Relaxed structures from a DFT study of Ru on Si's site at the Lomer edge dislocation in Si (Fd-3m)

They can include metastable forms and reference structures, such as a clean host or a free molecule. Learned potentials proposed many of the starting structures, and made any amorphous part.

The defect in the dipole's cell (RuSi559, charge -1, net moment 1 μB), relaxed in r2SCAN:
560
Lattice="19.118 -19.3038 -1.9265 19.1181 19.3038 1.9234 0 0 15.3992" pbc="T T T"
Si 29.314 -4.488 -0.142
Si 19.2 -17.248 -0.001
Si 21.216 -15.865 -0.001
Si 17.388 -15.844 -0.001
Si 15.891 -11.685 -0.002
Si 19.627 -11.74 -0.002
Si 23.469 -11.729 -0.002
Si 12.124 -11.562 -0.002
Si 25.447 -10.362 -0.002
Si 14.047 -10.298 -0.001
Si 17.779 -10.323 -0.002
Si 21.549 -10.345 -0.002
Si 8.273 -6.475 0
Si 12.112 -6.475 -0.001
Si 15.822 -6.313 0
Si 19.525 -6.196 -0.001
Si 23.392 -6.163 -0.001
Si 27.363 -6.003 -0.019
Si 31.262 -6.005 -0.018
Si 10.192 -5.24 0
Si 6.491 -5.025 0
Si 13.895 -5.025 -0.001
Si 17.572 -4.817 -0.001
Si 21.387 -4.806 -0.002
Si 25.28 -4.733 -0.012
Si 33.343 -4.734 -0.012
Si 9.002 -1.245 -0.001
Si 11.384 -1.246 0
Si 5.412 -0.765 0
Si 14.972 -0.764 -0.001
Si 1.544 -0.708 0.001
Si 18.842 -0.708 0
Si 22.712 -0.664 -0.002
Si 35.911 -0.664 -0.003
Si 26.644 -0.573 -0.033
Si 31.977 -0.576 -0.034
Si 18.848 -18.593 1.923
Si 17.579 -14.488 1.923
Si 21.395 -14.495 1.924
Si 19.529 -13.108 1.923
Si 23.395 -13.132 1.923
Si 15.822 -12.999 1.923
Si 10.193 -9.017 1.924
Si 14.047 -9.014 1.924
Si 17.78 -8.987 1.924
Si 21.55 -8.955 1.924
Si 25.453 -8.922 1.919
Si 29.311 -8.911 1.918
Si 8.261 -7.751 1.925
Si 12.124 -7.75 1.924
Si 15.89 -7.626 1.924
Si 19.623 -7.564 1.923
Si 23.466 -7.566 1.922
Si 27.377 -7.462 1.908
Si 10.192 -3.994 1.924
Si 6.582 -3.723 1.925
Si 13.803 -3.723 1.924
Si 17.386 -3.46 1.923
Si 21.212 -3.435 1.923
Si 25.163 -3.339 1.917
Si 33.459 -3.34 1.917
Si 29.311 -3.091 1.873
Si 8.504 -2.478 1.924
Si 11.881 -2.479 1.925
Si 4.986 -2.099 1.925
Si 15.398 -2.098 1.924
Si 19.194 -2.053 1.924
Si 23.054 -2.02 1.922
Si 35.568 -2.02 1.92
Si 27.056 -1.886 1.912
Si 31.566 -1.887 1.913
Si 7.939 1.897 1.925
Si 12.446 1.897 1.925
Si 3.939 2.023 1.925
Si 16.446 2.023 1.924
Si 20.304 2.056 1.924
Si 24.1 2.095 1.921
Si 34.522 2.095 1.919
Si 27.623 2.462 1.911
Si 30.999 2.46 1.912
Si 10.192 3.115 1.925
Si 6.044 3.346 1.924
Si 14.34 3.345 1.925
Si 18.287 3.439 1.925
Si 22.116 3.459 1.925
Si 25.703 3.713 1.921
Si 32.918 3.712 1.92
Si 29.312 3.978 1.917
Si 8.258 7.492 1.924
Si 12.128 7.491 1.924
Si 16.034 7.573 1.925
Si 19.877 7.563 1.924
Si 23.613 7.619 1.923
Si 27.38 7.741 1.922
Si 10.193 8.938 1.922
Si 14.057 8.941 1.924
Si 17.954 8.957 1.924
Si 21.724 8.982 1.923
Si 25.457 9.006 1.923
Si 29.311 9.007 1.922
Si 23.682 12.991 1.924
Si 16.113 13.14 1.926
Si 19.978 13.107 1.925
Si 18.117 14.498 1.924
Si 21.931 14.486 1.924
Si 19.198 -17.25 3.848
Si 21.215 -15.866 3.848
Si 17.388 -15.844 3.848
Si 15.89 -11.686 3.849
Si 19.626 -11.742 3.849
Si 23.471 -11.727 3.847
Si 12.123 -11.565 3.849
Si 25.449 -10.358 3.845
Si 14.045 -10.3 3.849
Si 17.779 -10.323 3.849
Si 21.549 -10.346 3.848
Si 8.272 -6.475 3.85
Si 12.113 -6.475 3.849
Si 15.824 -6.312 3.849
Si 19.528 -6.195 3.848
Si 23.396 -6.163 3.847
Si 27.352 -6.025 3.841
Si 31.27 -6.026 3.841
Si 10.192 -5.24 3.849
Si 6.489 -5.025 3.849
Si 13.896 -5.025 3.849
Si 17.575 -4.817 3.848
Si 21.392 -4.806 3.848
Si 25.286 -4.734 3.844
Si 33.336 -4.735 3.844
Si 29.311 -4.558 3.824
Si 9.002 -1.245 3.849
Si 11.384 -1.245 3.849
Si 5.41 -0.765 3.85
Si 14.974 -0.765 3.849
Si 1.54 -0.709 3.85
Si 18.845 -0.709 3.849
Si 22.72 -0.668 3.847
Si 35.903 -0.667 3.846
Si 26.661 -0.547 3.843
Si 31.962 -0.547 3.842
Si 7.545 0.546 3.849
Si 12.839 0.546 3.849
Si 3.604 0.669 3.85
Si 16.781 0.669 3.849
Si 20.655 0.71 3.848
Si 24.528 0.765 3.848
Si 34.095 0.766 3.847
Si 28.12 1.241 3.845
Si 30.503 1.24 3.846
Si 10.192 4.578 3.849
Si 6.17 4.745 3.849
Si 14.215 4.744 3.849
Si 18.109 4.809 3.85
Si 21.926 4.816 3.849
Si 25.609 5.016 3.846
Si 33.013 5.016 3.845
Si 29.312 5.227 3.843
Si 8.231 6.043 3.849
Si 12.154 6.042 3.849
Si 16.108 6.171 3.85
Si 19.975 6.195 3.849
Si 23.682 6.306 3.847
Si 27.393 6.465 3.846
Si 31.23 6.465 3.846
Si 17.954 10.348 3.85
Si 21.724 10.317 3.849
Si 25.457 10.289 3.849
Si 14.053 10.38 3.847
Si 16.039 11.736 3.848
Si 19.88 11.739 3.849
Si 23.614 11.678 3.849
Si 12.129 11.839 3.835
Si 22.117 15.843 3.849
Si 18.291 15.869 3.849
Si 20.309 17.251 3.848
Si 18.848 -18.594 5.773
Si 17.578 -14.489 5.774
Si 21.396 -14.493 5.772
Si 19.529 -13.109 5.773
Si 23.397 -13.13 5.772
Si 15.822 -12.999 5.774
Si 10.193 -9.017 5.774
Si 14.047 -9.014 5.773
Si 17.78 -8.987 5.773
Si 21.551 -8.954 5.773
Si 25.451 -8.925 5.773
Si 29.311 -8.916 5.773
Si 8.261 -7.75 5.774
Si 12.124 -7.75 5.774
Si 15.89 -7.626 5.773
Si 19.624 -7.563 5.773
Si 23.467 -7.565 5.773
Si 27.377 -7.469 5.773
Si 10.192 -3.994 5.774
Si 6.582 -3.723 5.774
Si 13.803 -3.723 5.774
Si 17.386 -3.46 5.773
Si 21.214 -3.436 5.773
Si 25.162 -3.341 5.773
Si 33.461 -3.342 5.773
Si 29.312 -3.106 5.773
Si 8.504 -2.478 5.774
Si 11.881 -2.479 5.774
Si 4.985 -2.099 5.775
Si 15.399 -2.099 5.773
Si 19.195 -2.053 5.774
Si 23.054 -2.02 5.773
Si 35.568 -2.02 5.772
Si 27.055 -1.89 5.773
Si 31.568 -1.89 5.773
Si 7.939 1.898 5.774
Si 12.446 1.897 5.774
Si 3.938 2.023 5.774
Si 16.447 2.023 5.774
Si 20.306 2.054 5.774
Si 24.102 2.097 5.774
Si 34.521 2.097 5.772
Si 27.624 2.473 5.772
Si 30.999 2.472 5.773
Si 10.192 3.116 5.774
Si 6.044 3.346 5.774
Si 14.341 3.345 5.774
Si 18.289 3.438 5.774
Si 22.116 3.46 5.774
Si 25.702 3.718 5.773
Si 32.92 3.718 5.772
Si 29.311 3.988 5.773
Si 8.258 7.493 5.773
Si 12.128 7.493 5.773
Si 16.033 7.575 5.774
Si 19.877 7.563 5.774
Si 23.614 7.618 5.773
Si 27.381 7.738 5.773
Si 10.193 8.941 5.771
Si 14.055 8.944 5.773
Si 17.955 8.957 5.774
Si 21.725 8.981 5.774
Si 25.458 9.003 5.773
Si 29.311 9.006 5.773
Si 23.68 12.991 5.773
Si 16.108 13.139 5.773
Si 19.975 13.108 5.774
Si 18.111 14.498 5.773
Si 21.928 14.486 5.773
Si 19.2 -17.248 7.697
Si 21.216 -15.865 7.696
Si 17.388 -15.845 7.698
Si 15.89 -11.686 7.699
Si 19.627 -11.741 7.698
Si 23.471 -11.728 7.698
Si 12.124 -11.563 7.7
Si 25.449 -10.359 7.7
Si 14.047 -10.298 7.699
Si 17.779 -10.323 7.698
Si 21.549 -10.346 7.697
Si 8.272 -6.475 7.699
Si 12.113 -6.475 7.698
Si 15.824 -6.313 7.698
Si 19.528 -6.195 7.698
Si 23.396 -6.164 7.699
Si 27.352 -6.025 7.705
Si 31.271 -6.026 7.705
Si 10.192 -5.24 7.699
Si 6.489 -5.025 7.699
Si 13.896 -5.025 7.698
Si 17.575 -4.817 7.698
Si 21.392 -4.806 7.699
Si 25.287 -4.734 7.702
Si 33.336 -4.735 7.701
Si 29.311 -4.558 7.722
Si 9.002 -1.245 7.698
Si 11.384 -1.245 7.699
Si 5.41 -0.765 7.699
Si 14.974 -0.765 7.698
Si 1.54 -0.709 7.699
Si 18.846 -0.709 7.698
Si 22.72 -0.668 7.7
Si 35.902 -0.668 7.698
Si 26.661 -0.547 7.705
Si 31.962 -0.547 7.703
Si 7.545 0.546 7.699
Si 12.839 0.546 7.699
Si 3.604 0.669 7.699
Si 16.781 0.669 7.698
Si 20.655 0.711 7.699
Si 24.528 0.765 7.699
Si 34.095 0.766 7.697
Si 28.119 1.241 7.699
Si 30.502 1.241 7.7
Si 10.193 4.579 7.699
Si 6.171 4.746 7.699
Si 14.214 4.745 7.699
Si 18.108 4.809 7.699
Si 21.925 4.815 7.699
Si 25.609 5.016 7.7
Si 33.013 5.015 7.7
Si 29.311 5.226 7.703
Si 8.231 6.045 7.699
Si 12.154 6.044 7.699
Si 16.107 6.171 7.699
Si 19.975 6.195 7.698
Si 23.682 6.305 7.699
Si 27.392 6.464 7.7
Si 31.23 6.465 7.699
Si 17.953 10.348 7.699
Si 21.723 10.318 7.698
Si 25.457 10.289 7.698
Si 14.053 10.379 7.699
Si 16.037 11.738 7.699
Si 19.879 11.74 7.699
Si 23.613 11.678 7.698
Si 12.127 11.835 7.699
Si 22.116 15.843 7.698
Si 18.29 15.868 7.699
Si 20.308 17.25 7.698
Si 18.853 -18.591 9.621
Si 17.578 -14.488 9.623
Si 21.395 -14.495 9.622
Si 19.529 -13.108 9.623
Si 23.395 -13.133 9.622
Si 15.821 -12.999 9.624
Si 10.193 -9.016 9.624
Si 14.047 -9.013 9.623
Si 17.78 -8.987 9.623
Si 21.55 -8.955 9.622
Si 25.452 -8.923 9.626
Si 29.311 -8.911 9.627
Si 8.261 -7.75 9.624
Si 12.124 -7.75 9.623
Si 15.891 -7.626 9.623
Si 19.624 -7.564 9.623
Si 23.466 -7.566 9.624
Si 27.376 -7.463 9.638
Si 10.192 -3.994 9.624
Si 6.582 -3.723 9.624
Si 13.803 -3.723 9.623
Si 17.386 -3.46 9.623
Si 21.212 -3.435 9.623
Si 25.164 -3.339 9.628
Si 33.46 -3.34 9.628
Si 8.504 -2.478 9.623
Si 11.881 -2.479 9.624
Si 4.986 -2.099 9.624
Si 15.398 -2.098 9.623
Si 19.194 -2.053 9.623
Si 23.054 -2.02 9.625
Si 35.568 -2.02 9.624
Si 27.056 -1.886 9.635
Si 31.567 -1.887 9.633
Si 7.939 1.898 9.623
Si 12.446 1.897 9.623
Si 3.939 2.023 9.624
Si 16.446 2.023 9.623
Si 20.303 2.055 9.623
Si 24.099 2.095 9.626
Si 34.521 2.094 9.626
Si 27.623 2.462 9.633
Si 30.999 2.46 9.634
Si 10.192 3.116 9.623
Si 6.044 3.346 9.623
Si 14.34 3.345 9.624
Si 18.287 3.438 9.623
Si 22.115 3.459 9.623
Si 25.703 3.712 9.625
Si 32.918 3.712 9.624
Si 29.311 3.978 9.629
Si 8.257 7.493 9.625
Si 12.128 7.493 9.625
Si 16.033 7.574 9.624
Si 19.877 7.562 9.623
Si 23.613 7.618 9.624
Si 27.38 7.741 9.624
Si 10.193 8.94 9.627
Si 14.055 8.944 9.626
Si 17.955 8.957 9.624
Si 21.724 8.981 9.623
Si 25.457 9.005 9.623
Si 29.311 9.007 9.623
Si 23.68 12.991 9.622
Si 16.109 13.139 9.625
Si 19.975 13.108 9.624
Si 18.112 14.498 9.624
Si 21.928 14.486 9.623
Si 29.313 -3.091 9.673
Si 19.2 -17.249 11.548
Si 21.216 -15.866 11.547
Si 17.388 -15.844 11.548
Si 15.891 -11.685 11.548
Si 19.627 -11.741 11.548
Si 23.469 -11.73 11.547
Si 12.124 -11.562 11.549
Si 25.447 -10.362 11.547
Si 14.047 -10.298 11.548
Si 17.779 -10.323 11.548
Si 21.549 -10.345 11.548
Si 8.273 -6.475 11.549
Si 12.113 -6.474 11.548
Si 15.822 -6.312 11.548
Si 19.526 -6.195 11.547
Si 23.393 -6.162 11.546
Si 10.192 -5.24 11.549
Si 6.49 -5.025 11.549
Si 13.895 -5.025 11.548
Si 17.573 -4.817 11.548
Si 21.388 -4.806 11.548
Si 9.002 -1.245 11.548
Si 11.384 -1.246 11.549
Si 5.412 -0.765 11.549
Si 14.972 -0.764 11.547
Si 1.544 -0.709 11.549
Si 18.841 -0.708 11.548
Si 22.711 -0.665 11.549
Si 35.911 -0.664 11.547
Si 7.546 0.546 11.548
Si 12.838 0.546 11.548
Si 3.606 0.669 11.549
Si 16.779 0.669 11.548
Si 20.651 0.712 11.547
Si 24.526 0.762 11.55
Si 34.095 0.76 11.549
Si 10.192 4.578 11.549
Si 6.17 4.745 11.549
Si 14.215 4.744 11.549
Si 18.109 4.809 11.548
Si 21.926 4.815 11.548
Si 25.609 5.015 11.549
Si 33.013 5.014 11.549
Si 29.311 5.229 11.549
Si 8.231 6.043 11.549
Si 12.154 6.042 11.549
Si 16.108 6.17 11.548
Si 19.975 6.195 11.548
Si 23.682 6.305 11.548
Si 27.391 6.465 11.548
Si 31.231 6.466 11.548
Si 17.954 10.347 11.548
Si 21.723 10.318 11.548
Si 25.456 10.29 11.548
Si 19.879 11.74 11.548
Si 23.613 11.678 11.547
Si 22.118 15.843 11.548
Si 18.291 15.869 11.549
Si 20.309 17.251 11.548
Si 27.363 -6.003 11.565
Si 31.263 -6.006 11.564
Si 25.281 -4.733 11.558
Si 33.343 -4.735 11.557
Si 26.643 -0.573 11.58
Si 31.976 -0.576 11.58
Si 28.115 1.214 11.553
Si 30.506 1.212 11.554
Si 14.053 10.38 11.552
Si 16.038 11.736 11.55
Si 12.129 11.839 11.563
Si 29.315 -4.488 11.687
Si 18.852 -18.592 13.474
Si 17.578 -14.488 13.473
Si 21.396 -14.495 13.472
Si 19.529 -13.108 13.473
Si 23.396 -13.132 13.472
Si 15.821 -12.999 13.473
Si 10.193 -9.015 13.474
Si 14.047 -9.013 13.473
Si 17.78 -8.986 13.473
Si 21.55 -8.953 13.472
Si 25.449 -8.927 13.472
Si 29.311 -8.911 13.473
Si 8.261 -7.75 13.474
Si 12.124 -7.75 13.473
Si 15.89 -7.625 13.473
Si 19.624 -7.563 13.473
Si 23.467 -7.564 13.472
Si 27.369 -7.47 13.473
Si 10.192 -3.994 13.474
Si 6.585 -3.724 13.474
Si 13.8 -3.724 13.473
Si 17.376 -3.461 13.473
Si 21.188 -3.436 13.473
Si 25.108 -3.327 13.473
Si 33.515 -3.329 13.472
Ru 29.311 -3.006 13.472
Si 8.505 -2.478 13.473
Si 11.88 -2.479 13.474
Si 4.992 -2.099 13.474
Si 15.393 -2.098 13.473
Si 19.181 -2.053 13.473
Si 23.019 -2.02 13.473
Si 27.053 -1.981 13.474
Si 31.568 -1.988 13.473
Si 35.603 -2.021 13.471
Si 7.939 1.897 13.474
Si 12.446 1.897 13.474
Si 3.939 2.023 13.474
Si 16.446 2.023 13.473
Si 20.304 2.055 13.473
Si 24.098 2.094 13.473
Si 34.523 2.095 13.472
Si 27.626 2.462 13.472
Si 30.995 2.461 13.473
Si 10.192 3.115 13.474
Si 6.044 3.346 13.474
Si 14.34 3.345 13.474
Si 18.288 3.438 13.473
Si 22.115 3.46 13.473
Si 25.704 3.71 13.473
Si 32.917 3.709 13.472
Si 29.311 3.981 13.473
Si 8.257 7.492 13.474
Si 12.128 7.491 13.474
Si 16.034 7.573 13.473
Si 19.877 7.562 13.473
Si 23.613 7.619 13.473
Si 27.38 7.741 13.473
Si 10.193 8.938 13.477
Si 14.056 8.941 13.474
Si 17.954 8.957 13.474
Si 21.724 8.982 13.473
Si 25.457 9.006 13.473
Si 29.311 9.007 13.472
Si 23.681 12.991 13.472
Si 16.113 13.14 13.473
Si 19.978 13.108 13.473
Si 18.117 14.498 13.474
Si 21.93 14.486 13.473
Si 7.546 0.546 15.399
Si 12.838 0.546 15.399
Si 3.606 0.669 15.4
Si 16.779 0.669 15.398
Si 20.651 0.712 15.399
Si 24.527 0.762 15.397
Si 34.095 0.761 15.395
Si 28.116 1.214 15.391
Si 30.506 1.212 15.391
Si 10.193 4.577 15.399
Si 6.17 4.744 15.399
Si 14.215 4.744 15.399
Si 18.109 4.809 15.398
Si 21.926 4.815 15.398
Si 25.609 5.015 15.396
Si 33.013 5.014 15.395
Si 29.311 5.229 15.396
Si 8.231 6.042 15.399
Si 12.154 6.042 15.399
Si 16.108 6.17 15.399
Si 19.975 6.195 15.399
Si 23.682 6.305 15.397
Si 27.391 6.465 15.397
Si 31.231 6.466 15.396
Si 17.954 10.349 15.399
Si 21.723 10.318 15.398
Si 25.456 10.29 15.398
Si 14.055 10.376 15.399
Si 16.037 11.739 15.399
Si 19.879 11.741 15.398
Si 23.613 11.679 15.398
Si 12.135 11.834 15.399
Si 22.127 15.842 15.398
Si 18.315 15.867 15.399
Si 20.323 17.251 15.398
